First-principles data

r²SCAN molecular dynamics gives the recoil ejection of SiF from the surface of rearranged form of amorphous SiO2 with F (kick along the outward normal to the group SiF as a whole, which has 3 Si-O bonds to the surface and whose Si lies 1.22 Å below the highest atom, 1.45 nm² cell at 0 K, one trajectory after a recoil of 23.14 eV, the departing fragment being the kicked atoms with any ligands that hung on them, less any that have broken away) (remark: a learned potential made the glass) a restoring force on the departing fragment at 72.21 fs of 3.79 eV/Å, a restoring force on the departing fragment at 102.9 fs of 3.32 eV/Å and a restoring force on the departing fragment at 136.59 fs of 1.73 eV/Å. r²SCAN on r²SCAN+rVV10 geometries gives a C atom (in C2H6In; bonded to 3 H and In; one of 2 alike) of the adsorbed product of the step O-H* + InMe3 → O-InMe2* + CH4 on hydroxyl-terminated monoclinic HfO2 (-111) (terminal OH: 2.3 nm⁻², bridging OH: 2.3 nm⁻², H2O: 2.3 nm⁻²) (adsorbate coverage of 0.76 per nm²) (remark: the product may have lower forms) a net Bader charge of the carbon atom in the ground state of -0.35 e, a Bader charge of C with the core hole (hole charge included) of -1.18 e, a core-hole-induced increase in the adsorbate's Bader electron count (overestimates CT) of 0.13 and a full span of initial-state C 1s XPS shifts within the set of like atoms (highest − lowest) of 0.16 eV.